{"formula": "NaAlPo2", "sg": "I4/mcm", "xc": "PET-MAD-S 1.6 (machine-learned potential)", "G_Hill [GPa]": 8.55, "Young's modulus E in the Hill approximation [GPa]": 22.81, "single-crystal elastic constant C11 [GPa]": 26.63, "single-crystal elastic constant C12 [GPa]": 24.26, "single-crystal elastic constant C13 [GPa]": 10.58, "single-crystal elastic constant C33 [GPa]": 66.74}
{"formula": "tetragonal Au2HgSiTe4", "sg": "I-42m", "xc": "MACE-MPA-0 (machine-learned potential)", "G_Hill [GPa]": 10.45, "Young's modulus E in the Hill approximation [GPa]": 28.93, "single-crystal elastic constant C11 [GPa]": 51.40, "single-crystal elastic constant C12 [GPa]": 39.84, "single-crystal elastic constant C13 [GPa]": 36.81, "single-crystal elastic constant C33 [GPa]": 47.38}
{"formula": "MgZn4S5", "sg": "I-4m2", "xc": "PET-MAD-S 1.6 (machine-learned potential)", "G_Hill [GPa]": 30.74, "Young's modulus E in the Hill approximation [GPa]": 80.71, "single-crystal elastic constant C11 [GPa]": 122.1, "single-crystal elastic constant C12 [GPa]": 33.20, "single-crystal elastic constant C13 [GPa]": 59.49, "single-crystal elastic constant C33 [GPa]": 98.05}
{"formula": "monoclinic La2AlIn3Te6", "sg": "Cm", "xc": "PBEsol", "G_Hill [GPa]": 13.01, "Young's modulus E in the Hill approximation [GPa]": 34.39, "highest Γ-point phonon frequency of the simulation cell [cm-1]": 223.7, "Poisson's ratio νH in the Hill approximation": 0.321, "polycrystalline longitudinal elastic wave velocity vl [km/s]": 2.874, "polycrystalline transverse sound velocity [km/s]": 1.475}
{"formula": "In2Ga3P3As2", "sg": "R3m", "xc": "PBEsol", "G_Hill [GPa]": 38.40, "Young's modulus E in the Hill approximation [GPa]": 97.29, "single-crystal elastic constant C11 [GPa]": 125.0, "single-crystal elastic constant C12 [GPa]": 42.33, "single-crystal elastic constant C13 [GPa]": 37.09, "single-crystal elastic constant C33 [GPa]": 143.3}
{"formula": "hexagonal V4LiCuC2", "sg": "P-6m2", "xc": "PBEsol", "G_Hill [GPa]": 36.79, "Young's modulus E in the Hill approximation [GPa]": 99.88, "single-crystal elastic constant C11 [GPa]": 259.6, "single-crystal elastic constant C12 [GPa]": 95.92, "single-crystal elastic constant C13 [GPa]": 51.76, "single-crystal elastic constant C33 [GPa]": 169.8}
{"formula": "rhombohedral CdHgZn2O4", "sg": "R3m", "xc": "SevenNet-0 (machine-learned potential)", "G_Hill [GPa]": 16.18, "Young's modulus E in the Hill approximation [GPa]": 46.08, "single-crystal elastic constant C11 [GPa]": 119.7, "single-crystal elastic constant C12 [GPa]": 85.40, "single-crystal elastic constant C13 [GPa]": 80.63, "single-crystal elastic constant C33 [GPa]": 187.6}
{"formula": "Hg7S4Se3", "sg": "R3m", "xc": "PBEsol", "G_Hill [GPa]": 14.89, "Young's modulus E in the Hill approximation [GPa]": 41.02, "single-crystal elastic constant C11 [GPa]": 76.86, "single-crystal elastic constant C12 [GPa]": 48.79, "single-crystal elastic constant C13 [GPa]": 40.35, "single-crystal elastic constant C33 [GPa]": 88.42}
{"formula": "Na2LiNb3O6", "sg": "Cm", "xc": "MACE-MPA-0 (machine-learned potential)", "G_Hill [GPa]": 63.32, "Young's modulus E in the Hill approximation [GPa]": 162.1, "highest Γ-point phonon frequency of the simulation cell [cm-1]": 546.2, "alloy formation enthalpy from the R3m parent compounds LiNbO2 and NaNbO2 [meV atom⁻¹]": 19.46, "Poisson's ratio νH in the Hill approximation": 0.280, "polycrystalline longitudinal elastic wave velocity vl [km/s]": 6.245}
{"formula": "monoclinic Ni3Cu2Pt", "sg": "C2/m", "xc": "EAM (force field)", "G_Hill [GPa]": 71.82, "Young's modulus E in the Hill approximation [GPa]": 190.7, "highest Γ-point phonon frequency of the simulation cell [cm-1]": 300.4, "alloy formation enthalpy from the R-3m parent compounds NiPt and NiCu [meV atom⁻¹]": -37.11, "Poisson's ratio νH in the Hill approximation": 0.328, "polycrystalline longitudinal elastic wave velocity vl [km/s]": 4.812}
{"formula": "Hf3TiO8", "sg": "P-43m", "xc": "r2SCAN", "G_Hill [GPa]": 54.32, "Young's modulus E in the Hill approximation [GPa]": 151.8, "single-crystal elastic constant C11 [GPa]": 421.2, "single-crystal elastic constant C12 [GPa]": 160.4, "single-crystal elastic constant C44 [GPa]": 27.39}
{"formula": "GaAl6As5Sb2", "sg": "R3m", "xc": "PBEsol", "G_Hill [GPa]": 35.70, "Young's modulus E in the Hill approximation [GPa]": 90.45, "single-crystal elastic constant C11 [GPa]": 117.8, "single-crystal elastic constant C12 [GPa]": 40.07, "single-crystal elastic constant C13 [GPa]": 34.23}
{"formula": "orthorhombic ScSbO4", "sg": "Cmmm", "xc": "MACE-MPA-0 (machine-learned potential)", "G_Hill [GPa]": 84.13, "Young's modulus E in the Hill approximation [GPa]": 215.0, "Poisson's ratio νH in the Hill approximation": 0.278, "polycrystalline longitudinal elastic wave velocity vl [km/s]": 7.252, "polycrystalline transverse sound velocity [km/s]": 4.025, "Debye temperature ΘD from the average sound velocity [K]": 578.3}
{"formula": "tetragonal Mg3TiPd4", "sg": "P4/mmm", "xc": "PET-OMat-S (machine-learned potential)", "G_Hill [GPa]": 28.03, "Young's modulus E in the Hill approximation [GPa]": 76.66, "single-crystal elastic constant C11 [GPa]": 108.2, "single-crystal elastic constant C12 [GPa]": 89.10, "single-crystal elastic constant C13 [GPa]": 90.69, "single-crystal elastic constant C33 [GPa]": 111.1}
{"formula": "trigonal In3AlAs2Bi2", "sg": "P3m1", "xc": "HSE06", "G_Hill [GPa]": 21.58, "Young's modulus E in the Hill approximation [GPa]": 56.08, "single-crystal elastic constant C11 [GPa]": 75.49, "single-crystal elastic constant C12 [GPa]": 34.16, "single-crystal elastic constant C13 [GPa]": 25.93, "single-crystal elastic constant C33 [GPa]": 96.93}
{"formula": "orthorhombic SrCaMgP2", "sg": "Cmc2_1", "xc": "PET-MAD-S 1.6 (machine-learned potential)", "G_Hill [GPa]": 33.14, "Young's modulus E in the Hill approximation [GPa]": 80.16, "Poisson's ratio νH in the Hill approximation": 0.209, "polycrystalline longitudinal elastic wave velocity vl [km/s]": 5.621, "polycrystalline transverse sound velocity [km/s]": 3.408, "Debye temperature ΘD from the average sound velocity [K]": 383.9}
{"formula": "monoclinic Li3PSe3S", "sg": "Cm", "xc": "PET-MAD-S 1.6 (machine-learned potential)", "G_Hill [GPa]": 12.99, "Young's modulus E in the Hill approximation [GPa]": 34.14, "Poisson's ratio νH in the Hill approximation": 0.314, "polycrystalline longitudinal elastic wave velocity vl [km/s]": 3.980, "polycrystalline transverse sound velocity [km/s]": 2.073, "Debye temperature ΘD from the average sound velocity [K]": 246.4}
{"formula": "monoclinic Na2LaBiTe4", "sg": "P2/m", "xc": "PBEsol", "G_Hill [GPa]": 15.87, "Young's modulus E in the Hill approximation [GPa]": 40.26, "Poisson's ratio νH in the Hill approximation": 0.269, "polycrystalline longitudinal elastic wave velocity vl [km/s]": 2.961, "polycrystalline transverse sound velocity [km/s]": 1.666}
{"formula": "BaSrZrPdO6", "sg": "F-43m", "xc": "PBEsol", "G_Hill [GPa]": 94.61, "Young's modulus E in the Hill approximation [GPa]": 239.3, "highest Γ-point phonon frequency of the simulation cell [cm-1]": 784.7, "Poisson's ratio νH in the Hill approximation": 0.265, "polycrystalline longitudinal elastic wave velocity vl [km/s]": 6.719, "polycrystalline transverse sound velocity [km/s]": 3.800}
{"formula": "tetragonal ZrSi4C5", "sg": "I-4", "xc": "GFN1-xTB (tight binding)", "G_Hill [GPa]": 79.75, "Young's modulus E in the Hill approximation [GPa]": 209.2, "single-crystal elastic constant C11 [GPa]": 266.4, "single-crystal elastic constant C12 [GPa]": 138.9, "single-crystal elastic constant C13 [GPa]": 147.8}
{"formula": "monoclinic Mg4S3Te", "sg": "Cm", "xc": "PET-OMat-S (machine-learned potential)", "G_Hill [GPa]": 17.42, "Young's modulus E in the Hill approximation [GPa]": 46.64, "Poisson's ratio νH in the Hill approximation": 0.339, "polycrystalline longitudinal elastic wave velocity vl [km/s]": 5.239, "polycrystalline transverse sound velocity [km/s]": 2.586, "Debye temperature ΘD from the average sound velocity [K]": 293.4}
{"formula": "KNa3N4Cl2", "sg": "Cm", "xc": "PET-MAD-S 1.6 (machine-learned potential)", "G_Hill [GPa]": 14.91, "Young's modulus E in the Hill approximation [GPa]": 37.03, "highest Γ-point phonon frequency of the simulation cell [cm-1]": 1952, "alloy formation enthalpy from the C2/m parent compounds K2N2Cl and Na2N2Cl [meV atom⁻¹]": 14.81, "Poisson's ratio νH in the Hill approximation": 0.241, "polycrystalline longitudinal elastic wave velocity vl [km/s]": 4.543}
{"formula": "In4GaP5", "sg": "R3m", "xc": "GFN1-xTB (tight binding)", "G_Hill [GPa]": 27.67, "Young's modulus E in the Hill approximation [GPa]": 73.25, "single-crystal elastic constant C11 [GPa]": 108.3, "single-crystal elastic constant C12 [GPa]": 49.62, "single-crystal elastic constant C13 [GPa]": 45.96, "single-crystal elastic constant C33 [GPa]": 123.3}
{"formula": "tetragonal Al4NP2Bi", "sg": "P-4m2", "xc": "PET-MAD-S 1.6 (machine-learned potential)", "G_Hill [GPa]": 34.29, "Young's modulus E in the Hill approximation [GPa]": 90.28, "single-crystal elastic constant C11 [GPa]": 120.0, "single-crystal elastic constant C12 [GPa]": 59.55, "single-crystal elastic constant C13 [GPa]": 65.96, "single-crystal elastic constant C33 [GPa]": 114.6}
{"formula": "orthorhombic Hf8TeSeS2", "sg": "Imm2", "xc": "SevenNet-l3i5 (machine-learned potential)", "G_Hill [GPa]": 51.57, "Young's modulus E in the Hill approximation [GPa]": 133.7, "highest Γ-point phonon frequency of the simulation cell [cm-1]": 324.8, "alloy formation enthalpy from the P-6m2 parent compounds Hf4SeS and Hf4TeS [meV atom⁻¹]": 14.76, "Poisson's ratio νH in the Hill approximation": 0.296, "polycrystalline longitudinal elastic wave velocity vl [km/s]": 3.991}
{"formula": "B7P2As3Sb2", "sg": "R3m", "xc": "PBEsol", "G_Hill [GPa]": 116.9, "Young's modulus E in the Hill approximation [GPa]": 271.4, "single-crystal elastic constant C11 [GPa]": 297.9, "single-crystal elastic constant C12 [GPa]": 54.59, "single-crystal elastic constant C13 [GPa]": 41.58}
{"formula": "orthorhombic KRbCrH5", "sg": "Pmmm", "xc": "PBEsol", "remark": "not the ground state", "G_Hill [GPa]": 14.68, "Young's modulus E in the Hill approximation [GPa]": 35.82, "highest Γ-point phonon frequency of the simulation cell [cm-1]": 1536, "maximum spin magnetic moment on a single atom [Bohr magnetons]": 2.258, "alloy formation enthalpy from the P4/mmm parent compounds Rb2CrH5 and K2CrH5 [meV atom⁻¹]": -0.048, "Poisson's ratio νH in the Hill approximation": 0.220}
{"formula": "orthorhombic CdInAlO4", "sg": "Imma", "xc": "PET-MAD-S 1.6 (machine-learned potential)", "G_Hill [GPa]": 59.71, "Young's modulus E in the Hill approximation [GPa]": 159.4, "Poisson's ratio νH in the Hill approximation": 0.335, "polycrystalline longitudinal elastic wave velocity vl [km/s]": 6.198, "polycrystalline transverse sound velocity [km/s]": 3.087, "Debye temperature ΘD from the average sound velocity [K]": 449.8}
{"formula": "tetragonal NbAlC", "sg": "P4/nmm", "xc": "PET-MAD-S 1.6 (machine-learned potential)", "remark": "doubtful: the cell is unstable against strain in DFT", "G_Hill [GPa]": 88.91, "Young's modulus E in the Hill approximation [GPa]": 230.7, "single-crystal elastic constant C11 [GPa]": 315.2, "single-crystal elastic constant C12 [GPa]": 200.8, "single-crystal elastic constant C13 [GPa]": 124.1, "single-crystal elastic constant C33 [GPa]": 233.5}
{"formula": "trigonal Nb4W3Mo2", "sg": "P-3m1", "xc": "PET-OMAD-S (machine-learned potential)", "G_Hill [GPa]": 74.48, "Young's modulus E in the Hill approximation [GPa]": 200.6, "single-crystal elastic constant C11 [GPa]": 313.5, "single-crystal elastic constant C12 [GPa]": 166.9, "single-crystal elastic constant C13 [GPa]": 174.7, "single-crystal elastic constant C33 [GPa]": 301.3}
{"formula": "rhombohedral CsYIn2I6", "sg": "R3", "xc": "PET-OMat-S (machine-learned potential)", "G_Hill [GPa]": 2.00, "Young's modulus E in the Hill approximation [GPa]": 5.59, "single-crystal elastic constant C11 [GPa]": 11.33, "single-crystal elastic constant C12 [GPa]": 9.20, "single-crystal elastic constant C13 [GPa]": 7.03, "single-crystal elastic constant C33 [GPa]": 11.27}
{"formula": "monoclinic CaGeTe2", "sg": "Pm", "xc": "PBEsol", "G_Hill [GPa]": 19.43, "Young's modulus E in the Hill approximation [GPa]": 49.37, "Poisson's ratio νH in the Hill approximation": 0.270, "polycrystalline longitudinal elastic wave velocity vl [km/s]": 3.444, "polycrystalline transverse sound velocity [km/s]": 1.932}